Crystal, Symmetry, Method, "Speed of sound (shear waves, polycrystal) [km/s]", Elastic Debye temperature θD [K]
Rb₃AlGa₂O₆, C2/m, DFT (r2SCAN), 3.407, 483.4
CaMgZn₂Bi₂N₆, P1, PET-OMAD-S (machine-learned potential), 2.510, 341.2
Cd₂MgBeS₂Se₂, Pm, PET-OMat-S (machine-learned potential), 2.151, 249.7
BaRa₂PbF₈, P4/mmm, PBE0-1/3+SOC, 1.906, 234.1
LaLuV₂O₈, I4̄m2, DFT-PBEsol, 2.817, 393.1
Ag2SiS3, Cmc21, DFT (LDA), 2.017, 249.9
Rb₂NaAgTiSe₄, C222, DFT-PBEsol, 1.513, 160.9
TaV₃Rh₄, I4/mmm, PET-OMat-S (machine-learned potential), 2.891, 396.6
InGaAlBAsN₃, P1, DFT-PBEsol, 3.655, 522.1
InAl5P3Sb3, P3m1, hybrid DFT (HSE06), 3.103, 349.1
Sr₂TlInCl₂Br₄, Pm, PET-OMAD-S (machine-learned potential), 1.194, 124.1
Ag₂CuRu, P4mm, hybrid DFT (HSE06), 1.943, 264.4